AM05 run on cubic FePdAgIn intermetallic (F-43m), at p = 4 GPa finished: N(E_F) = 0.798 states/eV per atom, mean Fermi speed = 3.611 10⁵ m/s, near-E_F spin polarization = -60.80 %, largest atomic spin magnetic moment = 3.071 μ_B
DFT-LDA run on CoPt2NiSi4 (Pm) finished: density of states N(E) averaged over approximately E_F ± 0.2 eV = 0.271 states/eV per atom